{"formula": "B4NP2As", "sg": "Cm", "xc": "PBEsol", "transverse acoustic velocity v_T in polycrystalline form [km s⁻¹]": 6.153, "Debye temperature from elastic constants [K]": 924.0}
{"formula": "cubic Ba₂NbSnO₆", "sg": "Fm3̄m, cubic", "xc": "PBEsol", "transverse acoustic velocity v_T in polycrystalline form [km s⁻¹]": 3.134, "Debye temperature from elastic constants [K]": 424.9}
{"formula": "orthorhombic BaScCuSe₃", "sg": "Cmcm, orthorhombic", "xc": "PBEsol", "transverse acoustic velocity v_T in polycrystalline form [km s⁻¹]": 2.372, "Debye temperature from elastic constants [K]": 275.6}
{"formula": "Ba4AsSe2F", "sg": "P2/m", "xc": "PBEsol", "transverse acoustic velocity v_T in polycrystalline form [km s⁻¹]": 1.896, "Debye temperature from elastic constants [K]": 195.8}
{"formula": "LaYV2O8", "sg": "I-4m2", "xc": "PBEsol", "transverse acoustic velocity v_T in polycrystalline form [km s⁻¹]": 3.031, "Debye temperature from elastic constants [K]": 420.7}
{"formula": "monoclinic K₂CaTiS₄", "sg": "P2/m, monoclinic", "xc": "BEEF-vdW", "transverse acoustic velocity v_T in polycrystalline form [km s⁻¹]": 3.308, "Debye temperature from elastic constants [K]": 376.6}
{"formula": "Hf3ZrTa4N4", "sg": "I4mm", "xc": "PET-OMat-S (machine-learned potential)", "transverse acoustic velocity v_T in polycrystalline form [km s⁻¹]": 2.756, "Debye temperature from elastic constants [K]": 377.3}
{"formula": "Ti3TaNb2W3Al3", "sg": "Imm2", "xc": "SevenNet-0 (machine-learned potential)", "transverse acoustic velocity v_T in polycrystalline form [km s⁻¹]": 1.277, "Debye temperature from elastic constants [K]": 170.1}
{"formula": "La2YAlN", "sg": "P4/mmm", "xc": "PBEsol", "transverse acoustic velocity v_T in polycrystalline form [km s⁻¹]": 2.972, "Debye temperature from elastic constants [K]": 339.5}
{"formula": "monoclinic Bi₄As₂Se₃S", "sg": "Cm, monoclinic", "xc": "SevenNet-l3i5 (machine-learned potential)", "transverse acoustic velocity v_T in polycrystalline form [km s⁻¹]": 1.106, "Debye temperature from elastic constants [K]": 119.4}
{"formula": "NbRuPtPd", "sg": "Pmmm", "xc": "PBEsol", "transverse acoustic velocity v_T in polycrystalline form [km s⁻¹]": 3.164, "Debye temperature from elastic constants [K]": 427.7}
{"formula": "monoclinic Mg₃Ta₂NbN₆", "sg": "C2/m, monoclinic", "xc": "PET-OMat-S (machine-learned potential)", "transverse acoustic velocity v_T in polycrystalline form [km s⁻¹]": 4.059, "Debye temperature from elastic constants [K]": 609.4}
{"formula": "monoclinic BaPb₄SnS₆", "sg": "C2/m, monoclinic", "xc": "PET-MAD-S 1.6 (machine-learned potential)", "transverse acoustic velocity v_T in polycrystalline form [km s⁻¹]": 1.950, "Debye temperature from elastic constants [K]": 214.3}
{"formula": "tetragonal AgFeSb", "sg": "P4/nmm, tetragonal", "xc": "PBEsol", "transverse acoustic velocity v_T in polycrystalline form [km s⁻¹]": 1.790, "Debye temperature from elastic constants [K]": 230.4}
{"formula": "orthorhombic ZrTi₂Co₆Ge₃", "sg": "Immm, orthorhombic", "xc": "PET-OMat-S (machine-learned potential)", "transverse acoustic velocity v_T in polycrystalline form [km s⁻¹]": 2.959, "Debye temperature from elastic constants [K]": 420.0}
{"formula": "trigonal Pt₉AlGa₂", "sg": "P3̄m1, trigonal", "xc": "PET-OMat-S (machine-learned potential)", "transverse acoustic velocity v_T in polycrystalline form [km s⁻¹]": 2.037, "Debye temperature from elastic constants [K]": 275.1}